First-principles data

With PBEsol, we obtain for a 2-atom Rh cluster on bare distorted cubic TaN(100) (lowest-energy flat-lying configuration) (remark: a soft, vacancy-free slab, unlike the real crystal) a smallest Rh-Rh separation within the cluster of 2.71 angstrom, a distance to the nearest surface N atom of 1.93 angstrom, a cluster charge by Bader (QTAIM) partitioning of -0.80 e, a net spin magnetisation of the cluster by Hirshfeld partitioning of 0.0 μB and a cluster–substrate binding energy excluding the relaxation of the detached cluster (positive = bound) of 8.30 eV. With harmonic transition-state theory on optB88-vdW//rev-vdW-DF2, we obtain for TiBr₄* + SiCl₃* -> TiBr₃* + SiBrCl₃* on Si-terminated C54-TiSi₂ (111) (remark: the same calculation in rev-vdW-DF2 missed its lab check on barriers; close to its periodic image, so may depend on the cell's size; further bonds break past the saddle) a common logarithm of the rate constant of the forward reaction in s⁻¹ per site, at 200 °C and unit coverages of -3.9, a common logarithm of the rate constant of the forward reaction in s⁻¹ per site, at 300 °C and unit coverages of -1.1, a common logarithm of the rate constant of the forward reaction in s⁻¹ per site, at 400 °C and unit coverages of 0.9 and a log10(k_rev/s⁻¹) at 300 °C, per site at unit coverages of 4.6. Calculations on Sc substitution for Al at the coincidence-lattice interface between Al₃Sc(111) and O-terminated α-quartz SiO₂(0001) (most stable site, one antisite atom per 0.87 nm², matched at 3:4 surface cells, rotated by 30°, SiO₂ strained by 1.7% and 1.7%) with r2SCAN (remark: an idealized interface, with no sites tried inside the SiO2; the partner has distorted; a lower structure may exist) yield a shortest Sc-O bond length at the antisite atom of 2.15 angstrom, a shortest Sc-Si bond length at the antisite atom of 2.85 angstrom, a shortest Sc-Al bond length at the antisite atom of 2.85 angstrom, a Hirshfeld-derived magnetic moment on the antisite Sc atom of 0.00 μB and a Voronoi cell volume of the Sc antisite atom of 18.3 Å^3. With CCSD(T)//ωB97X-D3(BJ), we obtain for the polar dissociation of an isolated GaH(OH)₂ molecule to GaH(OH)⁺ and OH⁻ by electron impact (remark: not checked against measurements) a thermodynamic threshold (T = 0 K) of 10.06 eV. Calculations on a native O interstitial paired with substitutional Al on the Zn site in IGZO [P2/m] (Ga and Zn ordered in rows, charge +1, on the O site with 2 Ga at 1.89 to 1.90 Å and 2 Zn at 1.99 to 2.34 Å, atom: Ga with 4 O at 1.83 to 1.87 Å, 1.9 Å from the defect) with r2SCAN yield a ground-state partial charge on gallium from Bader analysis of 1.89 e and a defect-induced change in the Bader charge on gallium of -0.04 e. Calculations on the neutral complex [In(SO₄)(OH)(H₂O)₄] in water (octahedral, singlet, ligand bound by 1 sulfuryl O; ligand, in any protonation state: sulfate) with B3LYP-D4/C-PCM with 12 explicit outer waters yield a mean bond length from In to the ligand's sulfuryl O of 2.212 Å, an average In–O(hydroxide) bond length of 2.099 angstrom, an average In–O distance to the coordinated water molecules of 2.221 angstrom, a number of H-bonds donated to outer-shell waters of 6 and a number of hydrogen bonds accepted from outer-sphere water molecules of 6. With r2SCAN+rVV10, we obtain for the reaction SiMe3(NMe2) → SiMe3* + NMe2* (opening one of the surface's Si-Si bonds; SiMe3(NMe2) = (dimethylamino)trimethylsilane) on silicon (100) surface, 2×1 dimer reconstruction, with one hydrogen atom on each dimer atom (supercell area of 1.18 nm²) a Si-Si separation at the saddle point (bond formed in the reaction) of 2.64 angstrom, a d_TS(N–Si) of the bond formed in the reaction of 1.85 angstrom, a Si–N separation at the saddle point for the bond that breaks of 2.30 angstrom, a Si-Si separation in the transition state, bond broken in the reaction of 3.63 angstrom and a lower bound on the imaginary frequency along the reaction coordinate at the transition state of 118 cm^-1. With r2SCAN+rVV10, we obtain for one NO molecule on unsupported monolayer h-BN containing a four-vacancy cluster (one N site and its three first neighbors) with substitutional O at its 6 edge sites (saddle-point configuration for penetration) a N-O bond length in the molecule of 1.153 Å, a guest-induced pore widening (mean lateral shift of the nearest atoms away from the guest) of 0.03 angstrom, a largest sheet-atom displacement of 0.25 angstrom, a deformation energy E_def of the sheet of 0.06 eV and a total magnetic moment μ_tot (spin contribution) of 1 μB. With HSE06 on r2SCAN geometries, we obtain for a Ga atom (bonded to 4 O; 2.66 Å from the defect) at interstitial H (charge -1; as a hydroxyl; nearest metals Ga at 2.3 Å, Zn at 2.4 Å, Ga at 2.5 Å, Ga at 2.6 Å and Ga at 2.7 Å) in amorphous Ga-Zn-O with Ga:Zn = 5:1 (remark: such values missed their lab check; a learned potential made the glass; metals trap two of the electrons, and in HSE06 such forms are almost never as stable as charge +1; includes a lasting rearrangement of the glass; the sign means little, as η is near 1) a ⁷¹Ga quadrupolar coupling constant C_Q of 9.5 MHz. Calculations on substitutional B on the O site in C-type dysprosia with r2SCAN with HSE06 band edges (remark: a charge may not be stable; a further charge may be stable) yield a lowest value of q among the stable charge states of -3 e. With HSE06, we obtain for interstitial O near the interface of amorphous HfO2 on amorphous InGaZnO4 (0.5 Å into the amorphous HfO2 from interface 1, bonded to 1 O + 1 Zn at charge +2, bonded to 1 Hf + 1 In + 1 Zn at charge -2, Fermi level at the VBM of amorphous InGaZnO4, against O2 molecules) (remark: one site in one model; not checked against measurements) a formation energy of the defect with charge q = 0 of 0.47 eV. With rev-vdW-DF2 with HSE06 band edges, we obtain for the Al interstitial in beta-silicon nitride [P6₃/m] (Δμ_i = 0 for all elements, relative to the elemental phases) (remark: a lower state may be missing; not checked against measurements) a ΔH_f (E_F = E_VBM + E_g/2) of 3.84 eV and a lowest-formation-energy charge state at midgap of 1 e.